We ran DFT (r2SCAN) on ScP on AlN(10-10) and found that its specific interface energy γ_i is 2.53 J/m^2. We ran DFT (r2SCAN) on La4Rh3/c-BN (110) and found that its specific interface energy γ_i is 2.59 J/m^2. We ran DFT (r2SCAN) on MgAg/6H-SiC (0001) and found that its specific interface energy γ_i is 1.96 J/m^2. We ran DFT (r2SCAN) on MoB on c-BN(110) and found that its specific interface energy γ_i is 4.10 J/m^2. We ran DFT (r2SCAN) on TaPt3/SiGe (110) and found that its specific interface energy γ_i is 0.61 J/m^2. We ran DFT (r2SCAN) on ScPd on O-terminated diamond(110) and found that its specific interface energy γ_i is -2.48 J/m^2. When iridium monosilicide/silicon (110), with As segregation is calculated with DFT (r2SCAN), the specific interface energy γ_i is 1.04 J/m^2. We ran DFT (r2SCAN) on NiBi2/In2AsP (001) and found that its specific interface energy γ_i is 0.53 J/m^2. When CaGe/β-Ga2O3 (001) is calculated with DFT (r2SCAN), the specific interface energy γ_i is -2.75 J/m^2. When ScGa3/SiGe (001) is calculated with DFT (r2SCAN), the specific interface energy γ_i is 0.61 J/m^2. When LaSi on InP(001) is calculated with DFT (r2SCAN), the specific interface energy γ_i is -0.94 J/m^2. We ran DFT (r2SCAN) on diyttrium carbide/diamond (110) and found that its specific interface energy γ_i is 3.77 J/m^2.